| compound | space group | theory | remark | E_form [eV/atom] |
|---|---|---|---|---|
| cubic InPt₂Zr | Fm3̄m | SCAN | doubtful: it includes the strain energy of another functional's geometry | -1.01 |
| Fe2Co2PtNi | P4/mmm | PET-OMat-S (machine-learned potential) | - | -0.02 |
| tetragonal Sn₂Ba₃S₇ | I4/mmm | optB88-vdW | - | -1.40 |
| tetragonal CrRb₂H₅ | P4/mmm | r2SCAN+rVV10 | not the ground state | -0.24 |
| CaTi2Ir2 | I4/mmm | optB88-vdW | - | -0.81 |
| rhombohedral Pb₃Sn | R3m | LDA | - | 0.25 |
| monoclinic BiAg₃Se₄ | C2/m | PET-OMAD-S (machine-learned potential) | - | -0.13 |
| tetragonal Al₄CuIr₃ | P4/mmm | LDA | doubtful: it includes the strain energy of another functional's geometry | -0.79 |
| cubic InPdPtSc | F4̄3m | PBEsol | - | -0.92 |
| SrMgGe | Pnma | r2SCAN | - | -0.63 |
| FrMnBr3 | P63/mmc | r2SCAN | not the ground state | -1.72 |
| tetragonal Sn₂NiBaGe | I4mm | MACE-MPA-0 (machine-learned potential) | - | -0.46 |